formula	case	functional	remark	result
the reaction OH* → H* + O* on Si-terminated Mo3Si(110) precovered with 11.8 O per nm²	1.35 nm² cell	r2SCAN+rVV10//rev-vdW-DF2	the same calculation in rev-vdW-DF2 missed its lab check on clean surfaces' barriers; the layer has a lower arrangement that the search missed; the surface itself rearranges; the layer rearranges into a higher form than its reference, and a lower one may exist	energy of the transition state less that on the clean surface, both relative to the gas -0.35 eV
polar orthorhombic HfO2 (space group 29) with cation-site Tm at 12.5% and compensating O vacancies on 3.12% of the O sublattice	zero stress, one Hf28Tm4O62 SQS supercell, coherent switching, oxygen moving across the cation planes, Pbcm pathway	DFT-PBEsol	the same calculation in r2SCAN+rVV10 missed its lab check; real films switch at far lower fields	intrinsic coercive field from the path's steepest slope (forward) 25.8 MV/cm; intrinsic coercive field from the path's steepest slope (backward) 29.7 MV/cm